Simulation summary

hexagonal close-packed metallic rhodium, (0001) slab, slab thickness = 6.6 Å; PBE; workfunction 5.3 eV; vs experiment: Rh (Fm-3m): work function = 4.98 eV (thermionic)
orthorhombic nickel monogermanide, (001) slab, slab thickness = 8.6 Å; PBE; workfunction 4.2 eV